First-principles data

Crystal & Case & Method & Remark & Result \\
\hline
Se-doped BAs (F-43m, 3.12% of As sites substituted, 1.1×10²¹ cm⁻³) & periodic array of neutral dopants, at the undoped r2SCAN lattice, no spin-orbit coupling & TASK on r2SCAN geometries & the same calculation in HSE06 missed its lab check & computed host band gap change from the same number of free electrons alone (jellium countercharge, no dopant atoms) -0.020 eV; optical mass of the pristine host at the same free-electron density with compensating jellium 0.347 mₑ; bare plasma frequency ω_p of the dopant-free host with equally many electrons in jellium 2.13 eV \\
aluminum-doped ZnSe (F-43m) with a dopant concentration of 3.4×10²⁰ atoms/cm³ (1.56% of the zinc replaced) & periodic array of neutral dopants, at the undoped r2SCAN lattice, no spin-orbit coupling & r2SCAN meta-GGA & the same calculation in HSE06 missed its lab check & computed host band gap change from the same number of free electrons alone (jellium countercharge, no dopant atoms) -0.008 eV; shift of the absorption edge to higher energy in the dopant-free host with the same number of extra electrons in jellium 0.947 eV; optical mass of the pristine host at the same free-electron density with compensating jellium 0.300 mₑ; bare plasma frequency ω_p of the dopant-free host with equally many electrons in jellium 1.26 eV \\
InAlP2 (P-4m2) doped with magnesium to 3.4×10²⁰ cm⁻³ (3.12% of the aluminum sites) & ordered alloy, periodic array of neutral dopants, at the undoped r2SCAN lattice, no spin-orbit coupling & r2SCAN meta-GGA & the same calculation in HSE06 missed its lab check & computed band gap change of the undoped host at the same hole concentration in a jellium background 0.014 eV; Drude effective mass of the pure host with as many valence-band holes on a homogeneous negative background 0.590 mₑ; unscreened free-carrier plasma energy of the dopant-free host under p-type jellium doping to the same carrier concentration 0.892 eV \\
Br_Se-doped wurtzite CdSe (P63mc, 2.78% of Se sites, 4.9×10²⁰ cm⁻³) & periodic array of neutral dopants, at the undoped r2SCAN+rVV10 lattice, no spin-orbit coupling & TASK on r2SCAN geometries & the same calculation in HSE06 missed its lab check & computed host band gap change from the same number of free electrons alone (jellium countercharge, no dopant atoms) -0.040 eV; shift of the absorption edge to higher energy in the dopant-free host with the same number of extra electrons in jellium 1.070 eV; optical mass of the pristine host at the same free-electron density with compensating jellium 0.339 mₑ; bare plasma frequency ω_p of the dopant-free host with equally many electrons in jellium 1.41 eV \\
Na-doped ZnTe (F-43m, 6.25% of Zn sites substituted, 1.1×10²¹ cm⁻³) & periodic array of neutral dopants, at the undoped r2SCAN+rVV10 lattice, no spin-orbit coupling & LAK on r2SCAN geometries & the same calculation in HSE06 missed its lab check & computed band gap change of the undoped host at the same hole concentration in a jellium background 0.005 eV; absorption-edge blueshift for the pristine host with as many holes and a uniform compensating background 0.458 eV; Drude effective mass of the pure host with as many valence-band holes on a homogeneous negative background 0.552 mₑ; unscreened free-carrier plasma energy of the dopant-free host under p-type jellium doping to the same carrier concentration 1.67 eV \\
rutile GeO2 (P42/mnm) with F on 2.08% of the O sites (1.5×10²¹ cm⁻³) & periodic array of neutral dopants, at the undoped r2SCAN lattice, no spin-orbit coupling & LAK on r2SCAN geometries & the same calculation in HSE06 missed its lab check & computed host band gap change from the same number of free electrons alone (jellium countercharge, no dopant atoms) 0.005 eV; shift of the absorption edge to higher energy in the dopant-free host with the same number of extra electrons in jellium 1.509 eV; optical mass of the pristine host at the same free-electron density with compensating jellium 0.489 mₑ; bare plasma frequency ω_p of the dopant-free host with equally many electrons in jellium 2.05 eV \\
carbon-doped AlP (F-43m) with a dopant concentration of 3.8×10²⁰ atoms/cm³ (1.56% of the phosphorus replaced) & periodic array of neutral dopants, at the undoped r2SCAN lattice, no spin-orbit coupling & TASK on r2SCAN geometries & the same calculation in HSE06 missed its lab check & computed band gap change of the undoped host at the same hole concentration in a jellium background 0.015 eV; Drude effective mass of the pure host with as many valence-band holes on a homogeneous negative background 0.619 mₑ; unscreened free-carrier plasma energy of the dopant-free host under p-type jellium doping to the same carrier concentration 0.920 eV \\
GaP (F-43m) with Mg on 3.12% of the Ga sites (7.7×10²⁰ cm⁻³) & periodic array of neutral dopants, at the undoped r2SCAN lattice, no spin-orbit coupling & HSE06 on r2SCAN geometries & this method missed its lab check & computed band gap change of the undoped host at the same hole concentration in a jellium background 0.001 eV; Drude effective mass of the pure host with as many valence-band holes on a homogeneous negative background 0.449 mₑ; unscreened free-carrier plasma energy of the dopant-free host under p-type jellium doping to the same carrier concentration 1.54 eV \\
MgZnO2 (Pmc21) with 6.25% of the Mg sites occupied by Nb (1.3×10²¹ cm⁻³) & ordered alloy, periodic array of neutral dopants, at the undoped r2SCAN lattice, no spin-orbit coupling & r2SCAN meta-GGA & the same calculation in HSE06 missed its lab check & computed host band gap change from the same number of free electrons alone (jellium countercharge, no dopant atoms) -0.030 eV; shift of the absorption edge to higher energy in the dopant-free host with the same number of extra electrons in jellium 1.085 eV; optical mass of the pristine host at the same free-electron density with compensating jellium 0.505 mₑ; bare plasma frequency ω_p of the dopant-free host with equally many electrons in jellium 1.90 eV \\
cubic SrTiO3 (Pm-3m) with Ce on 6.25% of the Sr sites (1.0×10²¹ cm⁻³) & periodic array of neutral dopants, at the undoped r2SCAN lattice, no spin-orbit coupling & r2SCAN meta-GGA & the same calculation in HSE06 missed its lab check; forms that distort the whole host were lower & computed host band gap change from the same number of free electrons alone (jellium countercharge, no dopant atoms) 0.088 eV; optical mass of the pristine host at the same free-electron density with compensating jellium 0.740 mₑ; bare plasma frequency ω_p of the dopant-free host with equally many electrons in jellium 1.40 eV \\
S-doped AlP (F-43m, 6.25% of P sites substituted, 1.5×10²¹ cm⁻³) & periodic array of neutral dopants, at the undoped r2SCAN lattice, no spin-orbit coupling & HSE06 on r2SCAN geometries & this method missed its lab check & computed host band gap change from the same number of free electrons alone (jellium countercharge, no dopant atoms) -0.074 eV; optical mass of the pristine host at the same free-electron density with compensating jellium 0.433 mₑ; bare plasma frequency ω_p of the dopant-free host with equally many electrons in jellium 2.20 eV \\
ZnSe (F-43m) with Li on 6.25% of the Zn sites (1.4×10²¹ cm⁻³) & periodic array of neutral dopants, at the undoped r2SCAN lattice, no spin-orbit coupling & r2SCAN meta-GGA & the same calculation in HSE06 missed its lab check & computed band gap change of the undoped host at the same hole concentration in a jellium background 0.037 eV; absorption-edge blueshift for the pristine host with as many holes and a uniform compensating background 0.463 eV; Drude effective mass of the pure host with as many valence-band holes on a homogeneous negative background 0.724 mₑ; unscreened free-carrier plasma energy of the dopant-free host under p-type jellium doping to the same carrier concentration 1.62 eV \\